First-principles data

Formula; Space group; Theory; Volume [Å³ per atom]
SrPdCuSi2; I-4m2; r2SCAN; 17.9
Tm10Mn13C18; I-43m; r2SCAN; 12.3
HfNi5P4; Immm; r2SCAN; 13.4
Sr2AuGa3Al4; P-4m2; r2SCAN; 21.0
LaPd6Zn; P4/mmm; r2SCAN; 16.6
trigonal Au6 Ga1 Y2; P-3m1; r2SCAN; 20.1
triclinic C10H16O5; P-1; r²SCAN+rVV10; 8.1
triclinic Al2 Cs2 Mo6 O24 Zr1; P-1; r2SCAN; 16.7
K3HgBr5; I4/mcm; r²SCAN+rVV10; 32.4
trigonal Ga5 O14 Y3 Zr1; P321; r2SCAN; 12.3
orthorhombic Ag1 Au3 Ba1; Cmcm; r2SCAN; 24.5
Pd3In7; Im-3m; r2SCAN; 21.4
HfNi4Al3; R-3m; r2SCAN; 12.8
triclinic Cl3 S8 Sb1; P-1; r²SCAN+rVV10; 26.2
NiMn3O8; R-3m; r²SCAN+U; 10.7
tetragonal Cu4 Ga2 Ti1 Zn1; P4/mmm; r2SCAN; 13.1